Simulation summary

Ag4SnBi (F-43m) | r²SCAN | minimum Ag–Ag interatomic distance: 2.82 Å | d_NN(Ag–Sn): 3.30 Å | d_NN(Ag–Bi): 3.31 Å